Calculated properties

Crystal & Symmetry & Case & Theory & Result \\
\hline
InNi$_{4}$Sc & No. 65 & - & r2SCAN meta-GGA & unit cell dimension a 4.816 Å; lattice parameter b 8.750 Å; lattice parameter c 4.061 Å; density 7.656 g cm⁻³; average nearest-neighbour interatomic distance 2.475 Å; mean bond length at the In site for 8-fold coordination 2.564 Å \\
Co$_{4}$LuY$_{3}$ & No. 8 & pressure: 7.5 GPa & r2SCAN meta-GGA & unit cell dimension a 7.850 Å; lattice parameter b 7.468 Å; lattice parameter c 5.313 Å; density 7.772 g cm⁻³; average nearest-neighbour interatomic distance 2.502 Å; shortest bond length from Co to its first coordination sphere 2.197 Å \\